Calculations on an O atom (bonded to 2 In and 2 Ga at 1.88 to 2.41 Å) in low-density amorphous structure of InGaZnO4 at 4.75 grams per cubic centimetre (quenched, defect-free, sample ID 6) with DFT (r2SCAN) (remark: such values missed their lab check; a learned potential made the glass) yield a ¹⁷O NMR quadrupolar coupling parameter C_Q of -3.04 MHz and an EFG asymmetry parameter η of 0.86.